Ba5V3O12F in P6_3/m by r2SCAN => electrons per atom (filled shells, Ba 5p) 5.9, band centre from the valence band top (filled shells, Ba 5p) -9.75 eV, electrons per atom (filled shells, V 3d) 3.0, band centre from the valence band top (filled shells, V 3d) -2.45 eV, electrons per atom (filled shells, O 2p) 5.0, band centre from the valence band top (filled shells, O 2p) -1.41 eV
Ba2SrCaO4 in P2/m by r2SCAN => field gradient Vzz (Sr) 4.72 ×10²¹ V/m², field gradient's asymmetry (Sr) 0.39, quadrupole coupling size (Sr) 34.8 MHz, highest NQR line (Sr) 5.73 MHz, field gradient Vzz (Ca) 1.32 ×10²¹ V/m², field gradient's asymmetry (Ca) 0.08